DFT results

When Mg-doped 4H-SiC (P6₃mc, 3.0×10²¹ cm⁻³, 6.25% of Si sites substituted) (ordered array of neutral impurities on quasi-cubic (k) sites, 4 nearest-neighbor C, pure host's r2SCAN lattice, local symmetry 3m, spin-orbit coupling neglected) is calculated with r2SCAN (remark: not checked against measurements; another form is close in energy, and other methods may prefer it; the valence band edge is ill-defined), the calculated lowest min.-spin in-gap IB mean energy, E − E_VBM is 0.66 eV, the calculated bottom of the lowest-lying minority-spin impurity band within the bandgap, relative to the VBM is 0.28 eV, the calculated top of the lowest minority-spin impurity band in the gap above the valence band edge is 1.56 eV, the lowest in-gap impurity-band occupancy (minority spin) is 1.0 %, the Mg character of the lowest minority spin in-gap impurity band is 9 % and the lowest minority-spin in-gap IB weight on Mg's neighbors is 61 %. When Zn2SnO4 (P4122):Ta_Zn 6.25%, 1.5×10²¹ cm⁻³ (neutral dopant in a periodic supercell, site coordinated by 6 O, undoped r2SCAN lattice parameters, site symmetry 1, without SOC) is calculated with LAK on r2SCAN geometries (remark: not checked against measurements; its carriers are neither clearly free nor bound), the calculated lowest min.-spin in-gap IB mean energy, E − E_VBM is 0.11 eV, the calculated bottom of the lowest-lying minority-spin impurity band within the bandgap, relative to the VBM is 0.01 eV, the calculated top of the lowest minority-spin impurity band in the gap above the valence band edge is 0.22 eV, the lowest in-gap impurity-band occupancy (minority spin) is 100 %, the Ta character of the lowest minority spin in-gap impurity band is 1 % and the lowest minority-spin in-gap IB weight on Ta's neighbors is 7 %. We ran LAK on r2SCAN geometries on 4H-SiC (P63mc) with N on 0.781% of the Si sites (3.8×10²⁰ cm⁻³) (periodic array of neutral dopants, site beside 4 C (quasi-cubic), at the undoped r2SCAN lattice, site symmetry m, no spin-orbit coupling) (remark: not checked against measurements; another form is close in energy, and other methods may prefer it) and found that its calculated lowest min.-spin in-gap IB mean energy, E − E_VBM is 0.33 eV, its calculated bottom of the lowest-lying minority-spin impurity band within the bandgap, relative to the VBM is 0.21 eV, its calculated top of the lowest minority-spin impurity band in the gap above the valence band edge is 0.47 eV, its lowest in-gap impurity-band occupancy (minority spin) is 100 %, its N character of the lowest minority spin in-gap impurity band is 21 % and its lowest minority-spin in-gap IB weight on N's neighbors is 25 %.